Computed values

crystal	symmetry	system	theory	result
monoclinic C₂₀H₁₄S₂	P2₁/c, #14	at p = 2 GPa	HSE06+D3	computed bandgap 1.59 eV
trigonal PtCu₅Al₄	P3m1, #156	-1.2% biaxial strain parallel to (0001)	hybrid DFT (HSE06)	total energy per atom referenced to zero strain 3.509 meV atom⁻¹; mean in-plane stress σ_∥ (positive = tensile) -3.236 GPa